Simulation summary

1. K5NbO5 (Pbcm): r2SCAN shear modulus G 16 GPa, modulus of elasticity in tension 41 GPa
2. Zr4Ga2S (C2/m, no. 12): r2SCAN shear modulus G 57 GPa, modulus of elasticity in tension 149 GPa
3. Ti3Sn7O20 (Cmmm, no. 65): r²SCAN+rVV10 shear modulus G 103 GPa, modulus of elasticity in tension 268 GPa
4. Li4Co3Ti3Nb2O16 (Cm, no. 8): r²SCAN+U shear modulus G 64 GPa, modulus of elasticity in tension 165 GPa
5. GdBi3Fe4O12 (Pm): r2SCAN shear modulus G 74 GPa, modulus of elasticity in tension 195 GPa
6. Ho2Rh6B (Fm-3m): r2SCAN shear modulus G 89 GPa, modulus of elasticity in tension 233 GPa
7. SiTe (R3m): r²SCAN+rVV10 shear modulus G 39 GPa, modulus of elasticity in tension 91 GPa
8. Co3Al3Si4 (Im-3m): r2SCAN shear modulus G 62 GPa, modulus of elasticity in tension 166 GPa